formula  system  functional  remark  energy of the substitutional N above the most stable state of N there [eV]  energy of the interstitial N above the most stable state of N there [eV]
N migration along the Ti-terminated Rh(111)/TiN(111) coincidence interface  16:13 lattice match, 13.9° rotation, strains of -0.4% and -0.4% in TiN  DFT (r2SCAN)  this method missed its lab check; an idealized interface  1.12  0.00